DFT results

At the PBEsol on HSE06 geometries level, the model's only O atom bonded to two Hf in the amorphous HfO2 in a stack of model 2 of the amorphous HfO₂/amorphous SiO₂ heterostructure (remark: atoms' shifts narrowly missed their lab check; one small model of the interface) shows an initial-state O 1s core-level shift relative to the mean line inside amorphous HfO₂ of -0.44 eV.

According to ωB97X-D3(BJ), gaseous InMe2(tBu) (name: (tert-butyl)dimethylindium) has a Hirshfeld charge on In of 0.57 e, a net charge on each methyl ligand from Hirshfeld population analysis of -0.20 e and a net Hirshfeld charge on the tert-butyl fragment of -0.17 e.

According to rev-vdW-DF2//r²SCAN+rVV10, the reaction O-H* + MoCl5 → O-MoCl4* + HCl at a full inhibitor layer of (dimethylamino)trimethylsilane (bound by SiMe3(NMe2) + H* → SiC3H9* + C2H7N; 2.8 per nm²) on amorphous SiO₂ surface with an OH density of 4.1 nm⁻² (simulation cell cross-section 1.45 nm²) (remark: not checked against measurements; one patch of a glass that a learned potential made; the slab has a lower form) has an adsorbed-product state energy with respect to the isolated reactants of 1.54 eV.

According to HSE06-D3//r²SCAN+rVV10, Si₀.₅Ge₀.₅(100)-(2×1) with Cl-capped dimers (one Cl per dimer atom) and adsorbed Si₂H₆ (not dissociated, surface concentration 0.82E14 cm-2) (remark: not checked against measurements; one random arrangement of the alloy; at best metastable, as a reacted form is lower in r2SCAN+rVV10) has an E_ads (negative for stable adsorption) of -0.31 eV.

At the r²SCAN-D4//PBE0-D3(BJ) level, the gas-phase reaction AlH(CH3)Br → Al(CH3) + HBr (remark: the same calculation in ωB97M-V missed its lab check on main-group barriers; the saddle lies below the separated products) shows an activation enthalpy at 298 K (one step) of 260.4 kJ/mol.

At the transition-state theory on r²SCAN+rVV10 with PBEsol's prefactor level, one adsorbed Rh atom at a B-type step (triangular microfacet) of Rh(111) with an alternating Rh–Ta step edge (remark: this method missed its lab check on barriers; the slab's magnetism may be an artefact; the added element's arrangement is assumed) shows a hopping rate per path for step descent at 25 °C of 30000 s⁻¹, a hopping rate per path for step descent at 100 °C of 1.1e+06 s⁻¹, a hopping rate per path for step descent at 250 °C of 6.9e+07 s⁻¹ and a hopping rate per path for step descent at 400 °C of 6.8e+08 s⁻¹.

At the r²SCAN+rVV10 level, a free-standing (001) film of 12 cation layers cut from tetragonal (P42/nmc) ZrO2 (indexed on a 3.6 × 3.6 × 5.2 Å cell, bare) (remark: not checked against measurements) shows an effective coordination number in cation layer 1 from the surface, averaged over both faces of 4.6, an effective coordination number in cation layer 2 from the surface, averaged over both faces of 5.8, an effective coordination number in cation layer 3 from the surface, averaged over both faces of 6.3, an effective coordination number in cation layer 4 from the surface, averaged over both faces of 6.5, an effective coordination number in cation layer 5 from the surface, averaged over both faces of 6.6 and an effective coordination number in cation layer 6 from the surface, averaged over both faces of 6.6.

At the harmonic transition-state theory on RPBE//rev-vdW-DF2 level, the reaction MoOBr2* → MoOBr* + Br* on Si-terminated tetragonal MoSi2(112) (remark: no saddle, as the path falls straight to the products) shows a 200 °C forward rate constant, log10(k/s⁻¹) of 13.0, a 300 °C forward rate constant, log10(k/s⁻¹) of 13.1, a 400 °C forward rate constant, log10(k/s⁻¹) of 13.1 and a log10 of the reverse rate constant in s⁻¹ at 300 °C, per site at unit coverages of 4.7.

According to PBEsol ΔSCF on r²SCAN+rVV10 geometries, a C atom (bonded to H, O and 2 C) of intact adsorbed iPrOH on bare alpha-Al₂O₃ (0001) (0.73 nm⁻² coverage) has a C 1s core ionization energy (relative to the vacuum level of the surface with no adsorbate, calibrated using one experimental peak) of 292.75 eV.

At the PBEsol level, an isolated Ta adatom at the A-type step (square microfacet) of Ru(0001) shows an E_step − E_terrace (adatom at the lower step edge) of -1.320 eV.

At the LDA on r²SCAN+rVV10 geometries level, a short-circuited TaC(111)/Al₀.₇₅Sc₀.₂₅N(0001)/TaC(111) capacitor with a wurtzite film and C-terminated electrodes (film thickness 8 cation planes, less abundant cation ordered in zigzag chains, rock-salt-structured TaC strained in-plane to match the film, atomically sharp interfaces, single-domain state) (remark: not checked against measurements) shows an out-of-plane internal field E_int in the film (positive if parallel to the polarization) of 3.8 MV/cm.

According to PBEsol + Boltzmann transport with a constant mean free path, NbIr in Pmma (r2SCAN structure, axes b < c < a) (remark: the same calculation in r2SCAN missed its lab check) has an effective carrier density derived from the magnitude of the averaged Hall coefficient at 295 K of 7.71 ×10²² cm⁻³ and a Hall mobility per nm of mean free path at 295 K of 0.982 cm² V⁻¹ s⁻¹.

At the HSE06 ΔSCF on r²SCAN+rVV10 geometries level, an F atom (bonded to Zn and In of the surface) of reacted HF (split into F (on In and Zn) and H (on O)) on bare amorphous InGaZnO4 (coverage 0.86 per nm²) (remark: its lab check passed, but had no case like this; one small patch, and a learned potential made the glass; other products may be lower) shows a F 1s core ionization energy (relative to the vacuum level of the surface with no adsorbate, calibrated using one experimental peak) of 690.72 eV.

At the r²SCAN+rVV10 level, a surface N atom (bonded to H and 2 Si, and to B of the adsorbate; donating an H bond to N; 1.0 Å below the adsorbate-free surface's top heavy atom) beside intact adsorbed BCl3 on a-Si₃N₄ with 4.3 NH₂/nm² and 4.3 NH/nm² (0.86 nm⁻² coverage) (remark: one small patch, and a learned potential made the glass; the surface is metastable, as it has a lower form) shows a bond distance R(N–H) of 1.03 Å, a bond distance R(N–Si) of 1.86 Å, a N–B bond length to the adsorbate of 1.55 Å and a length of the hydrogen bond donated to nitrogen, measured between H and the acceptor of 2.32 Å.

At the r²SCAN+rVV10 level, the reaction benzaldehyde → C7H5O* + H* (by C-H scission) on bare Mo(110) (1.12 nm² cell) shows a QTAIM charge of the reacting C atom at the transition state of 0.31 e and a QTAIM charge of the reacting H atom at the transition state of -0.18 e.

At the harmonic transition-state theory on RPBE//rev-vdW-DF2 level, CH₃CH(CH₃)OH* dissociation to CH₃CH(CH₃)O* + H* at the (110) surface of tungsten shows a 200 °C forward rate constant, log10(k/s⁻¹) of 9.4, a 300 °C forward rate constant, log10(k/s⁻¹) of 10.0, a 400 °C forward rate constant, log10(k/s⁻¹) of 10.4, a log10 of the reverse rate constant in s⁻¹ at 300 °C, per site at unit coverages of -0.7 and a log10 of the reactive sticking coefficient at 300 °C of -4.8.